Computed values

Calculations on AgMnAuAsTe4 (#82) with PET-OMat-S (machine-learned potential) (remark: without LO-TO splitting) yield an ω_max(Γ) of 192 1/cm.

Calculations on γ-zirconium monohydride ((001) plane strained biaxially by +1.6%) with PET-MAD-S 1.6 (machine-learned potential) (remark: without LO-TO splitting) yield an ω_max(Γ) of 1401 1/cm.

With GGA-PBEsol, we obtain for ordered Rb0.25K0.75I (#65) (remark: without LO-TO splitting) an ω_max(Γ) of 121 1/cm.

Calculations on Ta4Nb7 (#2) with PET-MAD-S 1.6 (machine-learned potential) (remark: without LO-TO splitting) yield an ω_max(Γ) of 170 1/cm.

Calculations on C8H10 (#61) with HSE06+D3 (remark: without LO-TO splitting) yield an ω_max(Γ) of 3441 1/cm.

Calculations on CaSrSc4O8 (#162) with MACE-MPA-0 (machine-learned potential) (remark: without LO-TO splitting) yield an ω_max(Γ) of 800 1/cm.

Calculations on ScMn2Ga4 (I4/mmm) with HSE (remark: doubtful; without LO-TO splitting) yield an ω_max(Γ) of 288 1/cm.

Calculations on Mg2HgZn2S5 (I-4m2) with PET-OMat-S+D3(BJ) (machine-learned potential) (remark: without LO-TO splitting) yield an ω_max(Γ) of 397 1/cm.

Calculations on Re5Fe3 (#65) with DFT-LDA (remark: without LO-TO splitting) yield an ω_max(Γ) of 240 1/cm.

Calculations on Cd4HgS4Te (#44) with r²SCAN (remark: without LO-TO splitting) yield an ω_max(Γ) of 274 1/cm.

Calculations on AgTl5 (#123) with PET-OMAD-S (machine-learned potential) (remark: without LO-TO splitting) yield an ω_max(Γ) of 95 1/cm.

With MACE-MPA-0 (machine-learned potential), we obtain for Pd2CoNiGe2 (#115) (remark: without LO-TO splitting) an ω_max(Γ) of 277 1/cm.

Calculations on FeTl12 (#204) with SevenNet-l3i5 (machine-learned potential) (remark: without LO-TO splitting) yield an ω_max(Γ) of 56 1/cm.

With AM05, we obtain for ordered Cs0.5Rb0.5H (#123) (remark: without LO-TO splitting) an ω_max(Γ) of 693 1/cm.

With MACE-MPA-0 (machine-learned potential), we obtain for BeMg3S2Te2 (#160) (remark: without LO-TO splitting) an ω_max(Γ) of 480 1/cm.

Calculations on AuAlTe2 (I-42d) with DFT-LDA (remark: without LO-TO splitting) yield an ω_max(Γ) of 322 1/cm.

With SevenNet-0 (machine-learned potential), we obtain for BaTiPb2O6 (#216) (remark: without LO-TO splitting) an ω_max(Γ) of 711 1/cm.

With GGA-PBEsol, we obtain for ZrCrAs (#62) (remark: without LO-TO splitting) an ω_max(Γ) of 304 1/cm.

Calculations on MnCo6 (C2/m) with MEAM (force field) (remark: without LO-TO splitting) yield an ω_max(Γ) of 253 1/cm.

With GGA-PBEsol, we obtain for ordered AlP0.5As0.5 (#31) (uniaxial [010] strain of +1.2%) (remark: without LO-TO splitting) an ω_max(Γ) of 436 1/cm.

With GGA-PBEsol, we obtain for indium fluoride (#167) ((0001) plane strained biaxially by +1.5%, remaining dimensions unchanged) (remark: without LO-TO splitting) an ω_max(Γ) of 584 1/cm.

Calculations on PtPd2Cu9 (#123) with PET-OMat-S (machine-learned potential) (remark: without LO-TO splitting) yield an ω_max(Γ) of 231 1/cm.

Calculations on C10Cl4N4S4 (#14) with rVV10 (remark: without LO-TO splitting) yield an ω_max(Γ) of 1482 1/cm.

Calculations on Co2NiGa (#123) with GAM (remark: without LO-TO splitting) yield an ω_max(Γ) of 295 1/cm.